HSE06 on r2SCAN+rVV10 geometries run on freestanding polar orthorhombic (Pmn2_1) HfO2 (011) slab with 2 cation layers, Miller indices based on a 3.4 × 5.1 × 3.8 Å unit cell, unpassivated, surfaces named according to the polarization before relaxation (remark: not checked against measurements; the film left that phase as it relaxed, and what it became depends on the search) finished: slab energy in excess of the bulk crystal divided by the total area of both surfaces = 0.947 J m⁻², total energy relative to the bulk m-phase (P21/c) = 777.4 meV per cation, vacuum level offset ΔE_vac (positive polar face minus negative polar face) = 0.00 eV
r2SCAN on r2SCAN+rVV10 geometries run on isolated slab with 8 metal-atom layers built from bulk ferroelectric Pca21 ZrO2 in the (101) orientation, polar axis c, with 1 × (3 O replaced by 2 N) on each face per 37 Å² cell, faces named by its polarization as cut (remark: not checked against measurements; the film left that phase as it relaxed, and what it became depends on the search) finished: slab excess energy over the bulk crystal and isolated NH3 and H2O at 0 K, divided by the combined area of both faces = 3.650 J m⁻², ΔE vs. bulk m-phase (P21/c) and free NH3 and H2O at 0 K = 1105.9 meV per cation, ΔE per 3 O → 2 N substitution (vs. bare film, NH3 in, H2O out, negative if favorable) = 4.047 eV, vacuum level offset ΔE_vac (positive polar face minus negative polar face) = -0.05 eV
r2SCAN+rVV10 run on a free-standing (011) film of 8 cation layers cut from polar orthorhombic (Pca21) Hf0.5Zr0.5O2, polar axis c, Hf and Zr in alternate planes, with 1 × (O replaced by NH) on each face per 37 Å² cell, faces named by its polarization as cut (remark: not checked against measurements; the film left that phase as it relaxed, and what it became depends on the search) finished: slab excess energy over the bulk crystal and isolated NH3 and H2O at 0 K, divided by the combined area of both faces = 2.192 J m⁻², ΔE vs. bulk m-phase (P21/c) and free NH3 and H2O at 0 K = 679.7 meV per cation